First-principles data

vdW-DF2 gives Ni(111) with adsorbed CO2 and no other surface species or termination layer (adsorbed without dissociation, 1.20/nm²) a shortest interfacial C-Ni bond, adsorbate C to substrate Ni of 1.95 Å.
rev-vdW-DF2 gives CH2CO adsorbed on Ni-terminated δ-Ni2Si(100) (axes b < a < c) a nearest-neighbour C_ads–Ni_surf distance of 1.88 Å, a nearest-neighbour O_ads–Ni_surf distance of 2.04 Å, an intra-adsorbate C–H bond length of 1.09 Å, an intra-adsorbate C–C bond length of 1.39 Å and an intra-adsorbate C–O bond length of 1.22 Å.
rev-vdW-DF2 predicts that CH3CNCH3 adsorbed on Al/Ni-terminated NiAl(110) has a nearest-neighbour C_ads–Ni_surf distance of 1.95 Å, a nearest-neighbour C_ads–Al_surf distance of 2.48 Å, a nearest-neighbour N_ads–Al_surf distance of 1.94 Å, a nearest-neighbour N_ads–Ni_surf distance of 2.11 Å, an intra-adsorbate C–C bond length of 1.51 Å and a maximum C-N bond length within the adsorbate of 1.47 Å.
r2SCAN+rVV10 predicts that CpH adsorbed on bare NiSi(010), in the setting Pnma, whose b is the shortest axis (coverage 0.89 per nm², intact) (remark: the thin slab distorts; the surface is metastable, as it has a lower form) has a shortest interfacial C-Ni bond, adsorbate C to substrate Ni of 2.31 Å, a shortest interfacial C-Si bond, adsorbate C to substrate Si of 1.91 Å, a maximum change in C–C bond length upon adsorption of 0.170 Å and a largest C-H bond length change, adsorbed minus free molecule of 0.016 Å.